Calculated properties

Q: What does HSE06 hybrid DFT give for a V_Si(H)_3 complex in the near-interface region of Si4O5N2 on Si(001) (3.4 Å into the Si from interface 1) (remark: one site in one model; a nearby site is lower; a lower state of another sort isn't counted; not checked against measurements)?
A: The total energy gain from adding 3 free H atoms, charge state +1 throughout is 9.51 eV, the total energy gain from adding 3 free H atoms, charge state -1 throughout is 9.29 eV, the energy to remove 3 H atoms to the free-atom limit, Fermi level at the top of the Si valence band is 9.51 eV and the energy released on binding 3 free H atoms, E_F = E_CBM of Si is 9.29 eV.

Task: estimate the HISS result for V_Ga + 3 H near the Al2O3/GaN(0001) interface (0.8 Å into the GaN from interface 1, the Ga face, (0001), of GaN against Al2O3) (remark: one site in one model; the defect moves or rebonds away from this site; includes a wider rearrangement of the stack; not checked against measurements).
Answer: total energy gain from adding 3 free H atoms, charge state +3 throughout 10.73 eV, total energy gain from adding 3 free H atoms, charge state +2 throughout 10.73 eV and total energy gain from adding 3 free H atoms, charge state +1 throughout 12.96 eV